First-principles data

crystal; space group; case; functional; remark; ⁶⁹Ga isotropic hyperfine coupling [MHz]; Ga-69 dipolar hyperfine constant A_dip (A∥ = A_iso + 2A_dip) [MHz]
wurtzite GaN; P63mc; H in an interstitial position, charge 0, spin 1/2, about C3v symmetry, nucleus: Ga with 4 N at 1.95 to 1.98 Å and 1 H at 2.05 Å, 2.05 Å from the atom with the most spin, mean of 3 alike; r2SCAN on HSE06 geometries; "this charge is never the stable one; the isotropic part lacks core polarization; in a test radical the isotropic part was over 25% off the all-electron value"; -82.9; 3.31